First-principles data

[PBEsol] Zr4N3 in C2/m: density of states within about 0.2 eV of the Fermi level = 0.361 states/eV per atom, shear modulus (Hill average) = 114.3 GPa, Young's modulus (Hill average) = 291.0 GPa, Poisson's ratio (Hill average) = 0.273, longitudinal speed of sound in a polycrystal = 7.163 km/s, transverse speed of sound in a polycrystal = 4.004 km/s
[HISS] monoclinic MnCoPd2Ni2 in P2/m, under uniaxial strain of -1.5% in the [010] direction (remark: doubtful: the cell isn't fully relaxed): density of states within about 0.2 eV of the Fermi level = 0.313 states/eV per atom, spin polarisation near the Fermi level = -40.38 %, largest spin moment on one atom = 4.237 μB, energy relative to the unstrained cell = -0.613 meV/atom, uniaxial stress, positive in tension = -1.295 GPa
[r²SCAN] cubic HfGaIr2 in Fm-3m, in the unit cell of HfMnIr2: density of states within about 0.2 eV of the Fermi level = 0.998 states/eV per atom, mean Fermi velocity = 2.722 10⁵ m/s, elastic constant C11 = 49.61 GPa, elastic constant C12 = 307.0 GPa, elastic constant C44 = 69.57 GPa
[r²SCAN] tetragonal La2Ir3PdSi4 in P-4m2: density of states within about 0.2 eV of the Fermi level = 0.584 states/eV per atom, shear modulus (Hill average) = 46.94 GPa, Young's modulus (Hill average) = 128.5 GPa, elastic constant C11 = 231.9 GPa, elastic constant C12 = 109.2 GPa, elastic constant C13 = 137.9 GPa
[r²SCAN] trigonal InBP2 in P3m1: density of states within about 0.2 eV of the Fermi level = 0.099 states/eV per atom
[TASK] hexagonal Ti6PtAl2 in P-62m: density of states within about 0.2 eV of the Fermi level = 0.796 states/eV per atom
[rVV10] tetragonal NbF4 in I4/mmm, +2% biaxial strain parallel to (001): density of states within about 0.2 eV of the Fermi level = 0.571 states/eV per atom, energy relative to the unstrained cell = 8.818 meV/atom, mean in-plane stress, positive in tension = 5.181 GPa
[r²SCAN] tetragonal La2Ni4InSi3 in P-4m2, under uniaxial strain of -3% in the [100] direction: density of states within about 0.2 eV of the Fermi level = 0.658 states/eV per atom, energy relative to the unstrained cell = 6.325 meV/atom, uniaxial stress, positive in tension = -3.606 GPa
[r²SCAN] orthorhombic TaRh3Co3Al in Amm2, sheared by +1.5% between the [001] and [010] axes: density of states within about 0.2 eV of the Fermi level = 0.804 states/eV per atom, energy relative to the unstrained cell = 1.020 meV/atom, shear stress = 1.696 GPa
[PBEsol] monoclinic Hf2ZrO in Cc, +1% (001) biaxial strain, out-of-plane dimension fixed: density of states within about 0.2 eV of the Fermi level = 0.359 states/eV per atom, energy relative to the unstrained cell = 3.720 meV/atom, mean in-plane stress, positive in tension = 3.425 GPa
[vdW-DF-C09] rhombohedral V6C3B in R3: density of states within about 0.2 eV of the Fermi level = 0.553 states/eV per atom
[r²SCAN] V2Au in C2/m, +0.5% biaxial strain in the (100) plane: density of states within about 0.2 eV of the Fermi level = 0.941 states/eV per atom, energy relative to the unstrained cell = 0.524 meV/atom, mean in-plane stress, positive in tension = 1.188 GPa